Calculated properties

When a surface Ni atom (bonded to 6 Al and 4 Ni, and to Si of the adsorbate; 0.1 Å below the adsorbate-free surface's top heavy atom) beside reacted SiBr4 (split into Br3Si (on Al and Ni) and Br (on Al and Ni)) on bare NiAl(110) surface (coverage = 1.08/nm2) is calculated with RPBE ΔSCF on r2SCAN+rVV10 geometries (remark: its lab check passed, but had no case like this; other products may be lower), the core-level Ni 2p3/2 binding energy (from the Fermi level, calibrated to one measured line) is 853.45 eV and the core-level Ni 2p3/2 binding-energy shift (relative to the substrate's own line) is 0.58 eV. When a surface Ni atom (bonded to 4 Si, and to C and Co of the adsorbate; level with the adsorbate-free surface's top heavy atom) beside intact adsorbed CoCp(CO)2 on clean NiSi(010) (Pnma setting, b the shortest axis) (coverage = 0.89/nm2) is calculated with PBEsol ΔSCF on r2SCAN+rVV10 geometries (remark: its lab check passed, but had no case like this; the thin slab distorts; the surface is metastable, as it has a lower form; partly dissociated, with a bond stretched by over 18%; its calibration, in a metal, may not carry over; a bond of the surface opens), the core-level Ni 2p3/2 binding energy (from the Fermi level, calibrated to one measured line) is 853.46 eV.